Calculated properties

r²SCAN run on SrMg2CoGa [P4/mmm] finished: mean interband ε″ (800–2500 nm) = 17